Computed values

gaseous Re(O)H⁺, doublet, cation of: hydridooxorhenium by ωB97X-D3(BJ) (remark: a ground state's spin is unsure) -> R_Re–O 1.604 Å, R_Re–H 1.628 Å, θ(H–Re–O) 97 °
gaseous ReO(NMe2), name: (dimethylamido)oxorhenium by ωB97X-D3(BJ) -> R_Re–O 1.678 Å, R_Re–N 1.880 Å, θ(N–Re–O) 133 °